| formula | symmetry | case | theory | remark | result |
|---|---|---|---|---|---|
| Mo3SeTe7W | P3m1, No. 156 | V_Mo^{×} (site 1 of 3), 36-atom cell, from the pure elements | PET-OMat-S (machine-learned potential) | doubtful: it includes the strain energy of another functional's geometry | E_form 2.96 eV |
| NbPS2Sc | R3m, No. 160 | 2D sheet, 1 layer | PBE+D3(BJ) | - | energy of cleavage 0.55 J m⁻² |
| NTaV | P4/nmm, No. 129 | - | PBE | - | formation enthalpy -0.85 eV atom⁻¹ |
| AlIn3P4 | Pmm2, No. 25 | V_P^{×} (next to 4 In), 32-atom cell, from the pure elements | PBEsol | doubtful: it includes the strain energy of another functional's geometry | E_form 2.64 eV |
| β-germanium nitride(0001) slab | - | 6.2 Å film | r2SCAN | - | electron affinity (EA) 5.05 eV |
| HfNiSi4Ti2 | Pm, No. 6 | - | vdW-DF-cx | doubtful: it includes the strain energy of another functional's geometry | formation enthalpy -0.56 eV atom⁻¹ |
| Mo2STe3 | P3m1, No. 156 | V_S^{×}, 24-atom cell | LDA | doubtful | total magnetization of the cell 0.112 μB; largest atomic spin magnetic moment 0.042 μB |
| MoSe3TeW | Pmn2_1, No. 31 | 2D sheet, 2 layers | PBE+D3(BJ) | doubtful | electron affinity (EA) 4.32 eV |